DFT results

ωB97M-V//r²SCAN+rVV10 predicts that octafluorocyclobutane adsorbed on α-cristobalite SiO2(101) with 2.4 OSiMe3 and 2.4 OH per nm² (coverage 0.61 per nm², intact) (remark: not checked against measurements; distant slab atoms move, so it may depend on the cell's size; one of several forms of this termination) has an adsorption energy (negative if bound) of -0.38 eV.